Ta4NiB (P4/nbm), (310) surface, no spin; r²SCAN; E_surf 3.07 J m⁻²
VNi2Ir (I-4m2), (213) surface, no spin; r²SCAN; E_surf 2.82 J m⁻²